[HSE12s] TaSn2S6 (R-3, No. 148), +2.25% shear strain between [11-20] and [0001]: calculated E_gap = 0.00 eV